{"formula": "triclinic Ca2(CN2)F2", "sg": "P-1", "xc": "HSE06 hybrid DFT", "total magnetic moment per atom [Bohr magnetons per atom]": 0.00}